lithium zinc gallium sulfide (LiZn₂GaS₄) (space group I4̄2m), Al substitutional on Zn, 1 in 8 | LDA (remark: doubtful: it includes the strain energy of another functional's geometry) | substitution energy: 1.0 eV
Ba3V4O13 (space group C2/c), H substituting for O (site 1 of 7), 1 in 26 | r2SCAN | substitution energy: 5.1 eV
As₄Cd₂Ge (space group Pnma), Al substitutional on Ge, 1 in 4 | PBEsol+D3 (remark: doubtful: it includes the strain energy of another functional's geometry) | substitution energy: -0.3 eV
SSe₂Te₂Zn₅ (space group Cm), As substitutional on Se (site 1 of 2), 1 in 6 | r2SCAN | substitution energy: 1.9 eV
ordered CdS₀.₂₅Se₀.₇₅ (space group Pmm2), As substitutional on S, 1 in 4 | AM05 (remark: doubtful: it includes the strain energy of another functional's geometry) | substitution energy: 2.0 eV
L12 Cu₃Pt, Nb substitutional on Pt, 1 in 8 | PET-OMat-S (machine-learned potential) | substitution energy: 1.5 eV
Co2HfSi2 (space group I4/mmm), Ir substituting for Co, 1 in 10 | r2SCAN | substitution energy: -0.4 eV
La-Y-Ag-Zn compound LaYAgZn (space group F4̄3m), Ni substitutional on Ag, 1 in 8 | LDA (remark: doubtful: it includes the strain energy of another functional's geometry) | substitution energy: 0.2 eV
platinum palladium arsenide (PtPd₅As) (space group P4/mmm), Si substitutional on As, 1 in 4 | r²SCAN+SOC (remark: doubtful: it includes the strain energy of another functional's geometry) | substitution energy: -0.9 eV
Hf3TaS7Se (space group P3m1), Cl substituting for S (site 4 of 7), 1 in 28 | BEEF-vdW (remark: doubtful: it includes the strain energy of another functional's geometry) | substitution energy: -0.7 eV
C15 TiCo2 (space group Fd-3m), In substituting for Ti, 1 in 8 | PET-OMat-S (machine-learned potential) | substitution energy: 1.0 eV
MgSSe₅Zn₅ (space group Cm), Li substitutional on Zn (site 1 of 5), 1 in 15 | HSE06 (remark: doubtful: a missing or small moment may come from starting with too little spin, or none) | substitution energy: 1.0 eV
CMoNTa (space group P3̄m1), B substitutional on C, 1 in 8 | r2SCAN | substitution energy: 0.5 eV
Y-Ag-In compound YAgIn₅ (space group P4/mmm), Cd substitutional on In (12-fold site), 1 in 20 | r²SCAN+SOC | substitution energy: 0.0 eV
ordered Sr₀.₂Ca₀.₈O (space group C2/m), S substitutional on O (next to 4 Ca and 2 Sr), 1 in 15 | SevenNet-0 (machine-learned potential) | substitution energy: 3.0 eV
C-type yttrium oxide, Nb substitutional on Y (site 1 of 2), 1 in 16 | r²SCAN+D3(BJ) | substitution energy: 4.8 eV
ScCu6Si2 (space group P4/mmm), Hf substituting for Sc, 1 in 4 | PBEsol | substitution energy: 0.3 eV
F₈OW₂ (space group C2/m), Ta substitutional on W, 1 in 6 | rVV10 | substitution energy: -3.5 eV
Sr-In compound Sr₂In (space group P31m), Hg substitutional on In (6-fold site), 1 in 9 | MACE-MPA-0 (machine-learned potential) (remark: doubtful: it relaxed to a cell whose proportions differ from the given one's by over 8%) | substitution energy: -0.2 eV
titanium germanide (Ti₁₀Ge₇) (space group P3̄1m), vanadium substitutional on Ti (site 2 of 3), 1 in 20 | PBEsol | substitution energy: 0.5 eV
BaCuSi (space group P213), Cs substituting for Ba, 1 in 8 | SevenNet-l3i5 (machine-learned potential) | substitution energy: 1.7 eV
rubidium potassium phosphide (RbK₂P) (space group Fm3̄m), As substitutional on P, 1 in 8 | PET-OMat-S (machine-learned potential) | substitution energy: -0.4 eV
lead tin sulfide (PbSnS₃) (space group Pnma), Bi substitutional on Sn, 1 in 8 | MACE-MPA-0 (machine-learned potential) (remark: doubtful: it includes the strain energy of another functional's geometry) | substitution energy: 0.7 eV
Al₄As₅Ga₄Sb₃ (space group P3m1), Zn substitutional on Ga (site 2 of 4), 1 in 12 | PBEsol | substitution energy: 0.4 eV
francium rubidium manganese fluoride (FrRbMnF₅) (space group Pmmm), Co substitutional on Mn, 1 in 4 | r²SCAN+rVV10 | substitution energy: 2.8 eV
Cu-Ga compound CuGa₅ (space group I4/mcm), Ni substitutional on Cu, 1 in 4 | LAK (remark: doubtful: it includes the strain energy of another functional's geometry) | substitution energy: -1.0 eV
Pd-Au-Bi compound Pd₃Au₄Bi (space group I4/mmm), Pt substitutional on Pd (next to 8 Au and 4 Pd), 1 in 15 | r2SCAN | substitution energy: 0.4 eV
La2ScPt2 (space group P4/mbm), Zn substituting for Pt, 1 in 12 | MACE-MPA-0 (machine-learned potential) | substitution energy: 2.0 eV
hafnium titanium carbide (Hf₂Ti₃C₄) (space group C2/m), B substitutional on C (next to 1 Hf and 5 Ti), 1 in 12 | HSE06 | substitution energy: 1.2 eV
AsSc₃Te (space group P2₁/m), In substitutional on Sc (12-fold site), 1 in 18 | PBEsol | substitution energy: 0.8 eV
SrSi2 (space group R-3m), K substituting for Sr, 1 in 8 | PBEsol | substitution energy: 1.5 eV
β-silicon nitride (space group P6₃/m), Pd substitutional on Si, 1 in 18 | r2SCAN | substitution energy: 9.0 eV